H-terminated Si(100)-(2×1) (one H per dimer atom), band of the symmetric C-H stretch of CH2 bonded to C and Si (mixed with the C-H stretch of CH2 bonded to two C; one mode per cell) at the reacting site after the step Si-H* + Si(nPr)(OMe)3 → Si-Si(nPr)(OMe)2* + MeOH, cell covering 1.2 square nanometres | GGA-PBEsol (remark: the product may have lower forms) | average bond length for the stretching mode 1.108 Å
alpha-cristobalite SiO₂ (101) surface carrying 4.9 × 10¹⁴ single silanols/cm², band of the antisymmetric Si-O stretch of O bonded to two Si (one mode per cell) at the reacting site after the step O-SiH2I* + H2O → O-SiH2(OH)* + HI (earlier: SiH2I2 binds at O-H and loses I as HI), cell covering 1.6 square nanometres | GGA-PBEsol (remark: the product may have lower forms) | average bond length for the stretching mode 1.620 Å
β-Si₃N₄(0001) with NH₂ and NH coverages of 6.0 and 6.0 nm⁻², band of the free N-H stretch of weakly hydrogen-bonded NH2 bonded to Si (one mode per cell) at the reacting site after the step N-HfCl3* + NH3 → N-HfCl2(NH2)* + HCl (earlier: HfCl4 binds at N-H and loses Cl as HCl), cell covering 1.5 square nanometres | rev-vdW-DF2 (remark: the product may have lower forms) | average bond length for the stretching mode 1.022 Å
hydroxylated α-Al2O3(0001), with 15.3 bridging OH per nm², band of the O-C stretch of CH3 bonded to O (mixed with the bend of OH bonded to two Al and Hf; one mode per cell) at the reacting site after the step O-H* + Hf(MeCp)2Me(OMe) → O-Hf(MeCp)2(OMe)* + CH4, 1.4 nm² cell | r2SCAN+rVV10 (remark: the product may have lower forms) | average bond length for the stretching mode 1.395 Å | interatomic force constant along the bond axis, from the Cartesian Hessian 22.6 eV/Å² | share of the assigned vibration in the band 52 %
saturated AlN(10-10) with one Al–NH₂ bond per topmost Al and one N–H bond per topmost N, band of the N-C stretch of CH3 bonded to N (the 3rd highest in wavenumber of 3 such; 2 modes per cell) at the reacting site after the step N-H* + Hf(NEtMe)4 → N-Hf(NEtMe)3* + HNEtMe, cell covering 0.9 square nanometres | rev-vdW-DF2 (remark: the product may have lower forms) | average bond length for the stretching mode 1.463 Å
OH-covered monoclinic HfO₂(-111) (2.3 terminal OH nm⁻², 2.3 bridging OH nm⁻²), band of the Hf-O stretch of O bonded to two Hf (mixed with the skeletal bend at Hf bonded to two Cl and two O; one mode per cell) at the reacting site after the step O-H* + O-HfCl3* → (O)2HfCl2* + HCl (earlier: HfCl4 binds at O-H and loses Cl as HCl), cell covering 1.3 square nanometres | GGA-PBEsol (remark: the product may have lower forms) | average bond length for the stretching mode 2.025 Å